r2SCAN+rVV10 run on CdZn3Te4 [#215], Cu_i center (remark: may include the filling of a band) finished: binding energy of one added Cu atom = -2.37 eV
r2SCAN+U run on La9Ni5O19 [#42], Cu_i center (remark: may include the filling of a band) finished: binding energy of one added Cu atom = 0.37 eV
r²SCAN run on Zr6N [#162], Cu_i center finished: binding energy of one added Cu atom = -1.35 eV, volume that one added Cu atom takes up = 16.2 Å³, change of the cell's net moment with one Cu atom added = 0.00 μB
r2SCAN+rVV10 run on Zn4TeSe3 [#160], Cu_i center finished: binding energy of one added Cu atom = -2.54 eV, volume that one added Cu atom takes up = 18.1 Å³, change of the cell's net moment with one Cu atom added = 0.00 μB
r²SCAN run on HgZn3O4 [#31], Cu_i center (remark: may include the filling of a band, with the framework broken) finished: binding energy of one added Cu atom = -1.08 eV
r²SCAN run on vanadium tetraphosphide [#15], Cu_i center finished: binding energy of one added Cu atom = -1.03 eV, volume that one added Cu atom takes up = 0.4 Å³, change of the cell's net moment with one Cu atom added = 0.07 μB
r²SCAN run on YAl3N4 [#8], Cu_i center (remark: with the framework broken) finished: binding energy of one added Cu atom = -2.97 eV
r²SCAN run on Ni9GaB8 [#63], Cu_i center (remark: with one B atom pushed out of its site, with the framework broken) finished: binding energy of one added Cu atom = -2.17 eV